First-principles data

According to DFT-HSE06, ZnTeO$_4$ [P2/c, #13] (biaxial ε$_∥$ = +3.6%, (010) plane) has a wavenumber of the lowest-lying optical phonon at the Brillouin zone centre (negative if imaginary) of 97.49 cm^-1.